First-principles data

clean Cu(111), Si atom (bonded to 3 Cl, and to Cu of the surface) of intact adsorbed SiCl3, surface coverage 1.14 nm⁻² by r2SCAN ΔSCF on r2SCAN+rVV10 geometries (remark: its lab check passed, but had no case like this) => BE(Si 2p3/2) relative to the Fermi edge with single-line experimental calibration 101.55 eV
monoclinic HfO2 in P21/c, #14, (Cu_i + Sr_Hf) complex, charge +2, spin 1/2, about C1 symmetry, nucleus: Sr with 7 O at 2.28 to 2.53 Å, part of the defect, 2.37 Å from the atom with the most spin by DFT-HSE06 (remark: the isotropic part lacks core polarization) => ⁸⁷Sr hyperfine principal value A1 (ordered by increasing magnitude) -12.1 MHz, ⁸⁷Sr hyperfine principal value A2 (ordered by magnitude) -12.1 MHz, largest-magnitude principal value of the ⁸⁷Sr hyperfine tensor -29.1 MHz
amorphous phase of CaMgSi2O6, reaction Ca-O + NH3 → Ca-NH2 + H-O of one molecule with one Ca-O bond, for cleavage of one typical Ca–O bond of length 2.41 Å, Ca center bound to 7 O, departing O bound to 1 Si and 3 Ca, angles at O of 98°, 101° and 161° to the bond by r2SCAN on r2SCAN+rVV10 geometries (remark: not checked against measurements; a learned potential made the glass; other bonds change too; the search is unsure in glasses with a metal; includes a lasting rearrangement of the glass) => energy of the pre-reaction complex relative to the gas-phase molecule and the bare glass 0.24 eV
cubic Mo3Si in Pm-3n, #223, Os_Mo, Δμi ≤ 0 and vacancy E_f ≥ 0 as the only bounds on the rich limits, no limits from other compounds by optB86b-vdW on r2SCAN geometries (remark: not checked against measurements) => dissolution energy of Os from bulk Os (Mo-rich) 0.90 eV, dissolution energy of Os from bulk Os (Si-rich) 0.49 eV
Ge/Si(001)-2×1 with its top layer made of Ge and nothing else adsorbed, reaction CH2* → CH* + H* (decomposition of an adsorbed fragment; the group's H moves to a surface Ge atom that is three or more bonds from its site) bridging neighbouring atoms of two dimers in one row (Ge and Ge), lateral cell size 2.36 nm² by r2SCAN+rVV10 (remark: the surface rearranged as it relaxed) => surface-normal dipole of the simulation cell at the TS minus that of the surface before reaction (positive outwards) -0.02 e Å, Hirshfeld net atomic charge of the reacting germanium in the activated complex 0.03 e, Hirshfeld net atomic charge of the reacting carbon in the activated complex -0.26 e, Hirshfeld net atomic charge of the reacting hydrogen in the activated complex -0.03 e
Y diffusion along the Σ11 (113)[1-10] symmetric tilt grain boundary in fcc Ir by RPBE (remark: the same calculation in r2SCAN missed its lab check) => segregation energy relative to the most stable site in bulk Ir (negative = favourable) -1.18 eV
BAs (F-43m) with S on 6.25% of the As sites (2.3×10²¹ cm⁻³), periodic array of neutral dopants, at the undoped r2SCAN lattice, site symmetry -43m by DFT-r2SCAN (remark: not checked against measurements) => mean S nearest-neighbour bond length 2.038 Å, distance of S from the ideal lattice position 0.00 Å, mean NN distance dNN of the replaced atom (undoped host) 2.072 Å
interstitial B atom beneath the TaSi2(10-12) surface with Si termination, 1.0 B atoms/nm², lowest-energy site 2.15–4.3 Å below the surface by rev-vdW-DF2 => nearest-neighbor B–Ta distance 2.52 Å
cubic GaAs, Os_Ga, lowest-energy structure taken separately for each charge by DFT-r2SCAN => principal value of the isotropic elastic dipole tensor, P, for q = +1 and EF = E_VBM (positive = expansive) -0.5 eV
α-Al2O3 in R-3c, #167, (O_i + Y_Al) complex, charge 0, atom: O with 1 O at 1.43 Å and 3 Al at 1.85 to 1.97 Å, bonded to the defect's own O by HSE06 ΔSCF on r2SCAN geometries (remark: such values missed their lab check) => O 1s core-level shift relative to the perfect crystal 2.36 eV
layered hexagonal (held flat) Al0.67Sc0.33N with Zn on 8.33% of the cation sites and Hf on 8.33% of the cation sites, stress-free, one quasi-random Al24Sc16Hf4Zn4N48 cell by r2SCAN+rVV10 => ECN(Al) 4.3, mean bond length of aluminum atoms 1.974 Å, ECN(Sc) 4.8, mean bond length of scandium atoms 2.121 Å, ECN(Hf) 4.8, mean bond length of hafnium atoms 2.097 Å
second TS in the aqueous W-O bond-breaking reaction between H3PO4 and the WO2(OH)-OWO2OH cluster model of WO3, 2 further explicit waters, etchant at 1 mol/L, a path on which the metal first binds the new group; at this point: W-O breaks by ωB97M-V/SMD//B3LYP-D4 => W–O(leaving group) Wiberg bond index 0.05, partial charge on the central W from IAO population analysis 2.10 e, leaving O atom charge (IAO) -0.76 e